Simulation summary

According to GGA-PBEsol, intermetallic Mg3YCu3(0001) [#176] (t_film = 4.4 Å) has an electron work function of 4.0 eV. According to BLYP, Hf substituting for Lu in Lu2Si2O7 [C2/m] (1 in 6) has a M_tot per cell of 0.941 μB. According to SOGGA, the (010) face of magnesium rhodium silicide (Mg5Rh6Si) [#65] (t_film = 19.3 Å) (remark: doubtful) has an average DOS within approximately ±0.2 eV of the Fermi level of 0.520 states/eV per atom. According to WC, the (010) surface of Hf6CN5 [Cmmm] (13.6 Å film) has an average DOS within approximately ±0.2 eV of the Fermi level of 0.261 states/eV per atom.